Calculated properties

Crystal  Symmetry  System  Method  Remark  Result
ordered Sn₀.₁₂₅Ge₀.₁₂₅Si₀.₇₅  P3m1  -  DFT-HSE06  -  computed largest spacing between adjacent energy levels near the Fermi level 0.482 eV; computed energy of the lowest unoccupied state relative to the highest occupied state 0.482 eV
Ba1 Br1 H5 O3  P4/nmm  Cl at the O position (ClO) (1-fold site), 1 in every 12 substituted  PBEsol+D3  doubtful: it includes the strain energy of another functional's geometry  ΔE_sub 4.1 eV